Computed values

Calculations on Co diffusion in bulk Ir with RPBE (remark: the same calculation in r2SCAN missed its lab check) yield an Em of the Co–vacancy complex on Ir sites of 2.23 eV.